DFT results

crystal, system, theory, remark, result
clean (0001) facet of Ru, "reaction Co(CO)3(NO) → Co(CO)3* + NO*, surface cell area 1.01 nm², p = 10 Pa", transition-state theory on r2SCAN+rVV10, this method missed its lab check on sticking probabilities; the saddle may be that of another motion, log10 of the prefactor of the reaction from the adsorbed state in s⁻¹ (250 °C) 13.1; log10 of the rate constant of the reaction from the adsorbed state in s⁻¹ (250 °C) 8.9
bare Cu(111), "(cyclopentadienyl)trimethoxohafnium adsorbed on a full inhibitor layer of acetylacetone (enol) (bound by Hacac → C5H7O2* + ½ H2; 2.7 per nm²), less one molecule per cell,, 1.48 nm² cell", rev-vdW-DF2//r2SCAN+rVV10, "not checked against measurements; the inhibitors move aside, over an unknown barrier", molecular adsorption energy (negative if bound) -0.45 eV